DFT results

hybrid DFT (HSE06) predicts that a Si dangling bond (backed by two Si and one O) near the interface of SiO2 on Si(001) under 1.5% biaxial compression (0.8 Å into the Si from interface 2) (remark: one site in one model; one charge is only metastable; this method failed its lab check) has an E − E_v of Si for the vertical -1 → 0 transition of 0.79 eV, a reorganization energy in the final charge state, q = -1 → 0 of 0.36 eV and a mass-weighted displacement ΔQ between charge states 0 and -1 of 6.2 amu^½ Å.